Computed values

| Formula | Space group | System | Method | Result |
|---|---|---|---|---|
| Fe2P-type GePt2 | P-62m | nonmagnetic calculation | r2SCAN | density 16.55 g/cc; cohesive energy (E_coh) 5.42 eV atom⁻¹; density of states at the Fermi level 0.192 per eV per atom |
| GeSr4Zn2 | Pnma | - | r2SCAN | density 4.09 g/cc; decomposition energy (negative if stable) 22 meV atom⁻¹; cohesive energy (E_coh) 2.37 eV atom⁻¹; density of states at the Fermi level 0.39 per eV per atom |
| MgRu2Ta | Fm-3m | - | r2SCAN | density 11.24 g/cc; decomposition energy (negative if stable) 11 meV atom⁻¹; cohesive energy (E_coh) 5.95 eV atom⁻¹; density of states at the Fermi level 0.70 per eV per atom |
| GeHf2ScSi2 | Cmcm | - | r2SCAN | density 8.39 g/cc; decomposition energy (negative if stable) 38 meV atom⁻¹; cohesive energy (E_coh) 5.83 eV atom⁻¹; density of states at the Fermi level 0.37 per eV per atom |
| SrMo3S4 | P-1 | - | r2SCAN+rVV10 | density 5.19 g/cc; cohesive energy (E_coh) 5.18 eV atom⁻¹ |
| Cu3HfNaO6Sn | C2 | - | r2SCAN | density 6.25 g/cc; cohesive energy (E_coh) 5.10 eV atom⁻¹ |
| Al8Be8HIr16 | Fmm2 | nonmagnetic calculation | r2SCAN | density 14.30 g/cc; cohesive energy (E_coh) 6.12 eV atom⁻¹; density of states at the Fermi level 0.187 per eV per atom |
| VW3C4 | P63mc | - | PBEsol | density 13.59 g/cc; decomposition energy (negative if stable) 77 meV atom⁻¹; density of states at the Fermi level 0.34 per eV per atom |
| F2O2SnTh | P4mm | - | optB86b-vdW | density 6.93 g/cc; decomposition energy (negative if stable) 58 meV atom⁻¹ |
| V2W2IrPt3 | I-4m2 | - | r2SCAN | density 17.84 g/cc; decomposition energy (negative if stable) 56 meV atom⁻¹; cohesive energy (E_coh) 6.59 eV atom⁻¹; density of states at the Fermi level 0.46 per eV per atom |
| Fe2GaTa | Fm-3m | - | r2SCAN+rVV10 | density 12.05 g/cc; decomposition energy (negative if stable) 53 meV atom⁻¹; cohesive energy (E_coh) 5.47 eV atom⁻¹ |
| BaHfKO6W | F-43m | - | r2SCAN | density 7.88 g/cc; decomposition energy (negative if stable) 44 meV atom⁻¹; cohesive energy (E_coh) 6.39 eV atom⁻¹; density of states at the Fermi level 0.22 per eV per atom |
| C17CsSc22 | P-1 | - | r2SCAN | density 3.52 g/cc; decomposition energy (negative if stable) 100 meV atom⁻¹; cohesive energy (E_coh) 5.99 eV atom⁻¹; density of states at the Fermi level 0.32 per eV per atom |
| Pd11Ag24Te | P1 | - | r2SCAN | density 10.78 g/cc; decomposition energy (negative if stable) 16 meV atom⁻¹; cohesive energy (E_coh) 3.31 eV atom⁻¹; density of states at the Fermi level 0.31 per eV per atom |
| CaSnTe2 | Fd-3m | - | r2SCAN+rVV10 | density 5.31 g/cc; decomposition energy (negative if stable) 53 meV atom⁻¹; cohesive energy (E_coh) 3.72 eV atom⁻¹ |
| Ti7TeO16 | Cm | - | PBEsol | density 4.20 g/cc; decomposition energy (negative if stable) 51 meV atom⁻¹ |